First-principles data

geminal-silanol-terminated α-quartz SiO₂(0001) (9.7 OH nm⁻²), etch step (*O)2SiF2 + HBr(g) → (*O)SiBrF2 + *OH (HBr breaking the Si-O back bond), simulation cell of 1.44 nm² by r²SCAN+rVV10 (remark: so low a frequency is only rough) -> lower limit on the imaginary-mode frequency νi at the saddle point 48 cm^-1